compound & symmetry & functional & mean surface energy of the equilibrium shape [J/m²] & share of the equilibrium shape on its main form of face [%] & flatness of the equilibrium shape & elongation of the equilibrium shape & sphericity of the equilibrium shape \\
\hline
Mo-Cu-Cd compound Mo7CuCd2 & C2/m & r2SCAN & 0.50 & 84 & 9.45 & 1.11 & 0.44 \\